Simulation summary

Crystal	System	Method	Remark	Quadrupole coupling C_Q of ¹⁷O [MHz]	Field-gradient asymmetry η
underdense amorphous InGaZnO4 of density 5.53 g/cm³	O atom (bonded to 1 In and 2 Ga; 3.84 Å from the defect) at interstitial H (charge +1; as a hydroxyl; nearest metals Zn at 2.5 Å, Ga at 2.7 Å, In at 2.8 Å, Zn at 2.9 Å and Zn at 3.0 Å)	DFT-r2SCAN	such values missed their lab check; a learned potential made the glass	5.40	0.20